Computed values

compound; space group; system; functional; remark; result
tetragonal Pd3Al; P4/mbm; Au_{Pd} center (site 1 of 3), 1 of 24 replaced; GGA-PBEsol; -; N(E) within ~0.4 eV of EF 0.572 states/eV per atom
orthorhombic Zr20AlSn11; Amm2; -; SCAN+rVV10; -; N(E) within ~0.4 eV of EF 0.581 states/eV per atom
monoclinic MgSc2Br6; C2/m; -; r²SCAN+rVV10; -; N(E) within ~0.4 eV of EF 0.492 states/eV per atom
monoclinic AsP; P21/m; Si_{As} center, 1 of 16 replaced; HSE06+D3(BJ); -; N(E) within ~0.4 eV of EF 0.075 states/eV per atom
monoclinic Mg2ScZn9; C2/m; -; GGA-PBEsol; -; N(E) within ~0.4 eV of EF 0.348 states/eV per atom
tetragonal Mg4IrCu; P4/mmm; neutral C_{i} center, 24 atoms per supercell; r²SCAN+SOC; -; N(E) within ~0.4 eV of EF 0.280 states/eV per atom
hexagonal Co12NiPd3; P-6m2; -; GGA-PBEsol; -; "N(E) within ~0.4 eV of EF 0.993 states/eV per atom; DOS spin polarization near EF -57.85 %; largest local magnetic moment (spin contribution) 1.745 μB; mixing energy relative to Co3Ni and Co3Pd in the P-6m2 structure 1.501 meV per atom"
cubic TaW2Mo; Fm-3m; neutral V_{W} center, 32 atoms per supercell; optB88-vdW; -; N(E) within ~0.4 eV of EF 0.578 states/eV per atom
trigonal NbW3Se4Te4; P3m1; Mo_{W} center (site 2 of 3), 1 of 9 replaced; HSE; -; N(E) within ~0.4 eV of EF 0.201 states/eV per atom
Ba2PdAu3Zn4; P-4m2; Hg substituting for Au (4-fold site), 1 in 12; HSE; -; N(E) within ~0.4 eV of EF 0.410 states/eV per atom
cubic V; Im-3m; Zr_{V} center, 1 of 32 replaced; GGA-PBEsol; -; N(E) within ~0.4 eV of EF 1.577 states/eV per atom
rhombohedral Zn; R-3m; Cd_{Zn} center (site 1 of 2), x_Cd = 3.7%; HISS; doubtful: the result may owe much to the strain of another method's geometry; N(E) within ~0.4 eV of EF 0.171 states/eV per atom
tetragonal YHfPt6; P4/mmm; neutral V_{Pt} center (next to 8 Pt and 4 Y), 32 atoms per supercell; r²SCAN; -; N(E) within ~0.4 eV of EF 0.466 states/eV per atom
tetragonal ordered Hf0.2Zr0.2Ti0.6N; I4mm; -; BEEF-vdW; -; N(E) within ~0.4 eV of EF 0.428 states/eV per atom
K3ScTa2O9; P-3m1; W substituting for Ta, 1 in 6; vdW-DF3-opt2; -; N(E) within ~0.4 eV of EF 0.507 states/eV per atom
orthorhombic PdCu5Zn6; Cmmm; neutral C_{i} center, 36 atoms per supercell; r²SCAN+D3(BJ); -; N(E) within ~0.4 eV of EF 0.258 states/eV per atom